La$_{8}$SiSb$_{5}$Bi$_{2}$ in I-42d, large pair separation by HSE06 -> DOS near E$_{F}$ (about ±0.4 eV) 0.377 states/eV per atom
PbNa$_{2}$K$_{2}$O$_{4}$ in C2/m by HSE06 -> crystal density 4.300 g cm⁻³, mean NN distance 2.288 Å, cell length a 12.50 Å, b-axis length 3.544 Å, lattice constant c 8.703 Å, ∠(a, c) of the conventional cell 127.6 °
Cu$_{2}$Mg in P6$_{3}$/mmc, neutral vacant Cu site (VCu) (site 1 of 2), 36-atom cell, Cu-rich growth conditions by PBEsol -> formation energy E$_{f}$ 1.03 eV
ScLa$_{3}$Mg$_{4}$ in P4/mmm, neutral vacant Mg site (VMg) (9-fold site), 32 atoms per supercell, pure elements as reference by AM05 (remark: doubtful: it includes the strain energy of another functional's geometry) -> formation energy E$_{f}$ 1.72 eV
TlBr (10-10) in P6$_{3}$/mmc, film thickness 11.6 Å by r2SCAN+rVV10+SOC -> computed energy band gap 2.15 eV; vs expt.: bulk TlBr (Pm-3m): band gap 2.7 eV
Sn3GeSi12 in Cm, Ga substituting for Sn (next to 3 Si and 1 Sn), 1 in 9 by HSE06 (remark: doubtful: the average over energy may be far from the value at the Fermi level itself, and can even change the other way) -> DOS near E$_{F}$ (about ±0.4 eV) 0.035 states/eV per atom
RhSc$_{6}$As$_{2}$ (10-10) in P-62m, film thickness 12.7 Å by HSE06 -> work function φ 2.77 eV
Ta$_{2}$Hf$_{3}$S$_{3}$Se$_{7}$ in P3m1, Sb at the Se position (SbSe) (site 4 of 7), substitution level 1/21 by PET-OMAD-S (machine-learned potential) (remark: doubtful: it includes the strain energy of another functional's geometry) -> energy of substitution 2.31 eV
ScYCS in P6$_{3}$mc, Si at the C position (SiC), substitution level 1/8 by r2SCAN -> energy of substitution 1.52 eV
Pt$_{2}$W (001) in Cmcm, film thickness 9.0 Å by PBEsol -> work function φ 5.42 eV
Y2Pt4Ga3Si in P-4m2, As substituting for Si, 1 in 4 by HSE06 -> DOS near E$_{F}$ (about ±0.4 eV) 0.319 states/eV per atom
InIr$_{2}$Nb$_{2}$ (100) in P4/mbm, film thickness 7.7 Å by PBEsol -> specific surface energy 2.44 J m⁻²
ordered Ga$_{0.75}$Al$_{0.25}$As$_{0.5}$Sb$_{0.5}$ in P1, Si at the Ga position (SiGa) (site 2 of 3), substitution level 1/12 by r2SCAN -> energy of substitution 1.29 eV
ordered Cd$_{0.8}$Zn$_{0.2}$S$_{0.2}$Se$_{0.8}$ (11-20) in R3m, film thickness 6.3 Å by HISS -> computed energy band gap 2.83 eV
NbFeGe$_{2}$ in P4/nmm, vanadium at the Nb position, substitution level 1/8 by r2SCAN+rVV10 (remark: doubtful: it includes the strain energy of another functional's geometry) -> energy of substitution 0.72 eV
TaHf$_{5}$C$_{2}$ in P3m1, N at the C position (NC) (next to 3 Hf and 3 Ta), doped with 5.56% nitrogen by PBEsol -> DOS near E$_{F}$ (about ±0.4 eV) 0.777 states/eV per atom
ZnCd$_{2}$SeTe$_{2}$ (010) in Cm, film thickness 8.8 Å by LDA -> ionization energy 5.54 eV
Al$_{2}$GaPSb$_{2}$ in Cm, As at the P position (AsP), substitution level 1/6 by r2SCAN -> cell length a 13.92 Å, b-axis length 4.196 Å, lattice constant c 5.932 Å, mean distance between the dopant and its 4 nearest neighbours 2.482 Å, volume change per atom 0.629 %
MgK$_{2}$H$_{3}$F (001) in Immm, film thickness 13.3 Å by r2SCAN+D4 -> ionization energy 3.87 eV
ZrSe$_{2}$ in C2/m by r2SCAN -> formation enthalpy -1.41 eV/atom
CoMnS$_{2}$ in P-4m2 by r2SCAN+rVV10 -> DOS near E$_{F}$ (about ±0.2 eV) 0.590 states/eV per atom, average band velocity magnitude at E$_{F}$ 2.405 10⁵ m/s
PbS in P6$_{3}$/mmc by MACE-MPA-0 (machine-learned potential) -> formation enthalpy -0.49 eV/atom; vs expt.: PbS (Fm-3m): formation enthalpy -100 kJ/mol (298 K)
Pd$_{4}$V$_{3}$ in Cmmm by PBEsol -> DOS near E$_{F}$ (about ±0.4 eV) 0.888 states/eV per atom
Ni$_{2}$PdSc$_{3}$ in P4/mmm by WC -> DOS near E$_{F}$ (about ±0.2 eV) 0.619 states/eV per atom